First-principles data

formula; system; theory; result
the reactant complex of the gas-phase silylation Cu(iPr-amd) + SiHCl3 → Cu(SiCl3) + HiPr-amd; "singlet; HiPr-amd: N,N'-diisopropylacetamidine, iPr-amd: N,N'-diisopropylacetamidinate"; ωB97X-D3(BJ); "scissile Cu–N bond distance 1.97 Å; Mayer bond index of the Cu-N bond that the reaction cleaves 1.09; scissile H–Si bond distance 1.64 Å; Mayer bond index of the H-Si bond that the reaction cleaves 0.45; copper–silicon distance for the bond that the reaction forms 2.28 Å; Mayer bond index of the Cu-Si bond that the reaction creates 0.63"
the reactant complex of the gas-phase ligand exchange Cu(iPr-amd) + TiCl4 → CuCl + Ti(iPr-amd)Cl3; "singlet; iPr-amd: N,N'-diisopropylacetamidinate"; ωB97X-D3(BJ); "scissile Cu–N bond distance 1.96 Å; Mayer bond index of the Cu-N bond that the reaction cleaves 1.13; scissile Ti–Cl bond distance 2.24 Å; Mayer bond index of the Ti-Cl bond that the reaction cleaves 0.80; copper–chlorine distance for the bond that the reaction forms 2.17 Å; Mayer bond index of the Cu-Cl bond that the reaction creates 0.58"